CaCl₆Mn (C2, #5)
functional: DD-r2SCANH
largest spin moment on one atom: 3.426 μB

Co₃Cu₈Ni (P3̄m1, #164)
functional: r²SCAN
volume: 11.2 Å³/atom